Calculated properties

Cu1 La4 Te3 (Cmmm) | HSE06 | magnitude of the largest Cu magnetic moment within atomic spheres 0.10 μB
ZnTeO3 (zinc tellurite) (Pbca) | r2SCAN | Pugh's ratio B/G 2.05 | longitudinal elastic wave velocity (vl) 4.12 km s⁻¹ | vt 2.24 km s⁻¹ | mean sound speed 2.50 km s⁻¹ | θ_Debye 305 K | minimal lattice thermal conductivity (k_min) 0.81 W m-1 K-1
Bi2 Cs2 S1 Y2 (I4/mmm) | r2SCAN+rVV10 | absolute value of eQV_zz/h at the sulfur nucleus 0.475 MHz | highest S NQR frequency 0.237 MHz
Al1 Ba1 Ga1 S4 (P4/nbm) | r2SCAN+rVV10 shifted to the HSE06 gap | ordinary index no at 589 nm (E ⊥ c) 2.16 | n (E ∥ c, λ = 589 nm) 2.25
Ba2ZnInN (P21/m) | r2SCAN+rVV10 | real part of the relative permittivity at 633 nm 5.7 | imaginary permittivity ε″ at 633 nm 7.8
La1 Pt9 Y2 (R-3m) | r2SCAN | ħω_p (intraband, unscreened) 3.13 eV | lowest bare plasma energy over all polarisations 2.60 eV | plasmonic quality factor −ε1/ε2 at 633 nm 0.10 | solar absorptance at zero transmittance 37 % | luminous transmittance of a 10 nm thick film 17 % | spectral extent of optical hyperbolicity 0.00 eV
LaMg2Al9 (R-3m) | r2SCAN | Bader volume averaged over La sites 23.2 Å^3 | Bader volume averaged over Mg sites 7.5 Å^3 | Bader volume averaged over Al sites 21.3 Å^3
Na4Fe2(PO4)3 (R-3c) | r2SCAN+U | electric field gradient Vzz at Fe -8.43 ×10²¹ V/m² | asymmetry parameter η of the Fe EFG tensor 0.00 | electric field gradient Vzz at P 0.70 ×10²¹ V/m² | asymmetry parameter η of the P EFG tensor 0.18